formula & case & method & mean Born effective charge of Ca [e] & mean Born effective charge of Hf [e] & mean Born effective charge of O [e] \\
\hline
monoclinic (P21/c) HfO2 with Ca on 6.25% of the cation sites and compensating vacancies on 3.12% of the O sites & clamped to the polar phase's (001) plane at +2% biaxial strain, in its own lowest orientation, one quasi-random Hf30Ca2O62 cell & r2SCAN+rVV10 & 2.52 & 5.07 & -2.53 \\
P21/c monoclinic phase of HfO$_{2}$ with Ca dopants at 6.25% of cation sites and charge-neutralizing O vacancies at 3.12% of sites & cell and ions relaxed to zero stress, single Hf$_{30}$Ca$_{2}$O$_{62}$ SQS cell & r2SCAN+rVV10 & 2.51 & 5.07 & -2.53 \\